| formula | system | method | remark | result |
|---|---|---|---|---|
| (2×1) Si(100) with Cl on every dimer atom, one each | etch step (*Ge)(*Si)SiCl2 + Cl2(g) → (*Si)SiCl3 + *GeCl (Cl2 breaking the Si-Ge back bond; once the site has reacted with 1 Cl2; Ge in place of one of the site's Si neighbours), 1.18 nm² slab cell | ωB97M-V//r2SCAN+rVV10 | not checked against measurements; includes the strain of a crowded layer | initial-state adsorption energy E_ads (negative values indicate binding) -0.24 eV; ΔE_rxn (separated reactants → product) -2.62 eV |
| α-cristobalite SiO2(101) with 4.9 single silanols per nm² | reaction O-H* + SiMeCl3 → O-SiMeCl2* + HCl (first ligand exchange), 1.63 nm² cell | HSE06-D3(BJ)//r2SCAN+rVV10 with a ωB97M-V cluster correction | not checked against measurements | initial-state adsorption energy ΔE_ads (negative if energetically favourable) -0.58 eV; E(separated products) − E(separated reactants) -0.57 eV; pre-desorption reaction energy E_rxn (vs. separated reactants) -1.04 eV; desorption energy E_des of the gaseous product 0.47 eV |
| Si0.5Ge0.5(100)-(2×1), with one H on each dimer atom | etch step (*Ge)2(*GeH)SiH + H2O(g) → (*Ge)2SiH(OH) + *GeH2 (H2O breaking the Si-Ge dimer bond), at a site where one Si atom starts bonded to H at 1.49, Ge at 2.38, Ge at 2.39, Ge at 2.44 Å, 1.22 nm² cell | rev-vdW-DF2//r2SCAN+rVV10 | not checked against measurements; one random arrangement of the alloy | initial-state adsorption energy E_ads (negative values indicate binding) -0.14 eV; ΔE_rxn (separated reactants → product) -0.59 eV; lowest reaction energy found among the sites, separated reactants to product -0.67 eV |
| otherwise H-terminated Ge(001)-(2×1) | reaction Si4H10(g) → Si2H5* + Si2H5* (dissociative adsorption) at the two atoms of one dimer (bare Ge and bare Ge), in-plane supercell area 2.56 nm² | HSE06-D3(BJ)//r2SCAN+rVV10 with a ωB97M-V cluster correction | not checked against measurements | binding energy before reaction (negative if bound) -0.84 eV; reaction energy ΔE, separated reactants → product -2.61 eV |
| chlorinated rutile TiO2(110), with 2.6 terminal Cl and 2.6 bridging Cl per nm² | etch step *TiCl2 + HCl(g) → *TiCl2-Cl + H (on 1 O) (HCl splitting its H-Cl bond), at a site where one Ti atom starts bonded to O at 1.83, O at 1.84, O at 1.96, O at 2.01, Cl at 2.47, Cl at 2.50 Å, 1.15 nm² cell | HSE06-D3(BJ)//r2SCAN+rVV10 | not checked against measurements; includes the strain of a crowded layer; sensitive to the slab's thickness | initial-state adsorption energy E_ads (negative values indicate binding) -0.69 eV |
| β-Si3N4(0001) with 6.0 NH2 and 6.0 NH per nm² | reaction N-H* + Hf(NEt2)4 → N-Hf(NEt2)3* + HNEt2 (first ligand exchange), 1.50 nm² cell | HSE06-D3(BJ)//r2SCAN+rVV10 | not checked against measurements | binding energy before reaction (negative if bound) -1.03 eV; energy of reaction between isolated reactants and isolated products -0.73 eV; E_rxn at the most stable site found (separated products vs. separated reactants) -0.78 eV; pre-desorption reaction energy, from separated reactants to adsorbed products -0.07 eV |
| amorphous HfO₂ with 6.7 F/nm² | ligand transfer F* + Hhfac → hfac* + HF, which hands hfac to a top Hf atom (originally bonded to 5 F and 1 O), 1.19 nm² slab cell | HSE06-D3(BJ)//r2SCAN+rVV10 | not checked against measurements; one patch of a glass that a learned potential made; the surface is metastable, as it has a lower form | initial-state adsorption energy E_ads (negative values indicate binding) -1.26 eV; E_rxn, isolated reactants to isolated products -0.46 eV; energy of the adsorbed product state with respect to the separated reactants -0.26 eV; desorption energy (E_des) of the gas-phase product -0.20 eV; energy of reaction from isolated reactants to desorbed products, with the surface in its most stable structure found -0.47 eV |